{"compound": "the reaction cyclo[CH2CH2CH2CH2CH2CH]* → cyclo[CH2CH2CH2CH2CHCH]* + H* on Si-terminated tetragonal WSi2(112)", "method": "harmonic transition-state theory on r2SCAN+rVV10//rev-vdW-DF2", "remark": "the same calculation in rev-vdW-DF2 missed its lab check on barriers", "log10 of the forward rate constant in s⁻¹ at 200 °C": -4.1, "log10 of the forward rate constant in s⁻¹ at 300 °C": -1.1, "log10 of the forward rate constant in s⁻¹ at 400 °C": 1.0, "log10(k_rev/s⁻¹) at 300 °C, per site at unit coverages": -0.4}